Calculations on an H on metal at interstitial H (charge -1) in low-density amorphous InGaZnO4 (5.53 g/cm³) with HSE06 on r2SCAN geometries (remark: such values missed their lab check, which had only other elements; a learned potential made the glass; some sites include a lasting rearrangement of the glass; most sites probably have a lower form) yield a mean magnitude of the ²H quadrupolar coupling constant C_Q over 31 sites of 0.059 MHz, a ²H nuclear quadrupole coupling constant C_Q (absolute value, minimum over 31 sites) of 0.029 MHz, a ²H nuclear quadrupole coupling constant C_Q (absolute value, maximum over 31 sites) of 0.087 MHz, a 1σ scatter of absolute ²H C_Q values over 31 sites of 0.016 MHz, a size of the quadrupole coupling C_Q of ²H (mean over the 3 sites where it's bonded to 1 Ga) of 0.082 MHz and a size of the quadrupole coupling C_Q of ²H (mean over the 3 sites where it's bonded to 1 Ga and 1 Zn) of 0.071 MHz. Calculations on an H on metal at an O vacancy holding one H (charge +1) in amorphous multicomponent oxide with In, Ga and Zn cations in a mole ratio of 3:1:1 with r²SCAN (remark: such values missed their lab check, which had only other elements; a learned potential made the glass; some sites include a lasting rearrangement of the glass) yield a size of the quadrupole coupling C_Q of ²H (mean over the 3 sites where it's bonded to 1 In and 1 Zn) of 0.045 MHz. Calculations on an H on metal at interstitial H (charge -1) in amorphous In-Zn mixed oxide with a molar In-to-Zn ratio of 5:1 with HSE06 on r2SCAN geometries (remark: such values missed their lab check, which had only other elements; a learned potential made the glass; some sites include a lasting rearrangement of the glass; most sites probably have a lower form) yield a mean magnitude of the ²H quadrupolar coupling constant C_Q over 8 sites of 0.048 MHz, a ²H nuclear quadrupole coupling constant C_Q (absolute value, minimum over 8 sites) of 0.027 MHz, a ²H nuclear quadrupole coupling constant C_Q (absolute value, maximum over 8 sites) of 0.074 MHz and a 1σ scatter of absolute ²H C_Q values over 8 sites of 0.013 MHz. With LAK on r2SCAN geometries, we obtain for an H on metal at an O vacancy holding one H (charge +1) in amorphous In-Ga mixed oxide with a molar In-to-Ga ratio of 1:5 (remark: such values missed their lab check, which had only other elements; a learned potential made the glass; some sites include a lasting rearrangement of the glass) a mean magnitude of the ²H quadrupolar coupling constant C_Q over 6 sites of 0.075 MHz, a ²H nuclear quadrupole coupling constant C_Q (absolute value, minimum over 6 sites) of 0.063 MHz, a ²H nuclear quadrupole coupling constant C_Q (absolute value, maximum over 6 sites) of 0.085 MHz and a 1σ scatter of absolute ²H C_Q values over 6 sites of 0.009 MHz.